Calculated properties

* MnPtBr6 [R-3]: HSE (remark: not the ground state; without LO-TO splitting) highest zone-center phonon frequency 223 cm⁻¹
* tetragonal Rb$_2$NaLiBr$_4$ [#99]: GGA-PBEsol mean electronic relative permittivity 2.721, long-wavelength refractive index (mean over directions) 1.649, birefringence (extraordinary less ordinary index) -0.022
* orthorhombic Cs$_4$H$_3$Br [#47]: GGA-PBEsol shear modulus (Hill average) 6.46 GPa, Young's modulus (Hill average) 16.14 GPa, Poisson's ratio (Hill average) 0.250, longitudinal speed of sound in a polycrystal 2.346 km/s, transverse speed of sound in a polycrystal 1.355 km/s, elastic Debye temperature 135.3 K
* AlB3Sb4 [Cm]: B3LYP+SOC theoretical band gap 1.2 eV